{"formula": "Ir2Co3", "sg": "I4/mmm", "xc": "PBEsol", "volume [Å^3/atom]": 12.0}
{"formula": "Ti₂CrMnO₈", "sg": "Cm, No. 8", "xc": "HSE06", "volume [Å^3/atom]": 11.2}
{"formula": "Pt₄Pd₅Zn₄", "sg": "I4/m, No. 87", "xc": "PBEsol", "volume [Å^3/atom]": 14.2}
{"formula": "LiSbO₂", "sg": "P4/nmm, No. 129", "xc": "SevenNet-0 (machine-learned potential)", "volume [Å^3/atom]": 13.4}
{"formula": "FeCu₂Al₄", "sg": "I4/mmm, No. 139", "xc": "PET-OMAD-S (machine-learned potential)", "volume [Å^3/atom]": 13.7}
{"formula": "ordered K₂.₅Li₀.₅Sb", "sg": "R3̄m, No. 166", "xc": "optB88-vdW", "volume [Å^3/atom]": 37.3}
{"formula": "Zr₂MoAu", "sg": "P4/mmm, No. 123", "xc": "PET-OMAD-S (machine-learned potential)", "volume [Å^3/atom]": 18.7}
{"formula": "ordered Rb₀.₅K₀.₅Mg₃CdP₃", "sg": "Fmm2, No. 42", "xc": "LDA", "volume [Å^3/atom]": 22.6}